Computed values

[MACE-MPA-0 (machine-learned potential)] In2Te2S in Cm: heat of formation = -0.38 eV per atom
[rVV10] MgO in Fm-3m: bulk modulus B = 153 GPa; vs measured: bulk modulus = 160 GPa (cubic)
[r2SCAN] o-hafnium oxide (100) in Pca21, 5.2-Å-thick slab: average nearest-neighbour interatomic distance = 1.987 Å, geometric slab thickness excluding atomic radii = 4.480 Å, shortest interatomic distance d_min = 1.980 Å
[PBEsol] InGaAlSb3 in Imm2: calculated band-gap energy = 0.19 eV
[LDA] orthorhombic zinc silicon nitride (100) in Pna21, 10.5-Å-thick slab: conduction band minimum below the vacuum level = 3.46 eV
[HSE06@PBE] MgSn2O3 in P21/m, (010) surface, 6.0 Å film: conduction band minimum below the vacuum level = 2.86 eV
[B3LYP] hafnium titanate (100) in C2/m, 18.3-Å-thick slab: E_vac − E_VBM = 6.80 eV
[HSE06] lithium silver chloride Li2AgCl3 in Immm, (010)-oriented surface, 7.9-Å-thick slab: calculated minimum direct energy gap = 4.710 eV
[PBEsol] molybdenum cobalt boride Mo3CoB3 in Cmcm: density of states N(E) averaged over approximately EF ± 0.4 eV = 0.469 states/eV per atom
[LDA] S3Sn2Te in Ima2, Sb atom occupying a Sn lattice site (next to 4 S and 2 Te), 1-in-8 replacement (remark: doubtful: it includes the strain energy of another functional's geometry): energy of substitution = 0.54 eV
[PBE] Al2As3Ga3Sb2 in I-4m2: minimum optical phonon frequency ω_min at the Γ point (imaginary modes negative) = 50.82 cm⁻¹
[r2SCAN] Cu2Sb-type MnAlGe in P4/nmm, (100) surface, 7.7 Å film: total magnetic moment per atom = 0.95 μB per atom
[HSE06@PBE] magnesium cadmium zinc telluride MgCdZnTe3 in P63mc: calculated band-gap energy = 1.80 eV
[PBE] Sn2CSi in P3m1, (11-20) surface, 3.9 Å film: E_vac − E_VBM = 4.53 eV
[LDA] aluminum gallium arsenide AlGaAs2 in P-4m2, (100)-oriented surface, 18.3-Å-thick slab: calculated band-gap energy = 0.93 eV
[r2SCAN] Cd2STe in P-4m2, P atom occupying a S lattice site, 1-in-8 replacement: calculated largest Eg near the Fermi energy = 0.852 eV, calculated occupied-unoccupied gap = 0.000 eV